{"compound": "NaLiAg2Sr2S4", "space_group": "Cm", "method": "r2SCAN meta-GGA", "atomic volume [Å³ per atom]": 22.3}
{"compound": "In2Pb2O5", "space_group": "#123", "system": "keeping the Ba2In2O5 lattice", "method": "AM05", "theoretical band-gap energy [eV]": 0.62}